crystal & symmetry & system & method & density of broken bonds [per nm²] & longitudinal elastic stiffness along the plane's normal [GPa] \\
\hline
CuZn & Pm-3m & cleavage on the (100) plane, cleaved between atomic layers 1.46 Å apart, one surface Zn-terminated and the other Cu-terminated & r²SCAN & 70.4 & 144 \\
Sb (antimony) & R-3m & cleavage on the (0001) plane, A7 structure, cleaved between atomic layers separated by 2.37 Å & r²SCAN & 18.4 & 37 \\
NiGa & Pm-3m & cleavage on the (100) plane, cleaved between atomic layers 1.44 Å apart, one surface Ga-terminated and the other Ni-terminated & r²SCAN & 72.4 & 202 \\
ZnTe & F-43m & cleavage on the (100) plane, cut between atomic planes 1.53 Å apart, with Zn outermost on one side and Te on the other & r²SCAN & 10.7 & 72 \\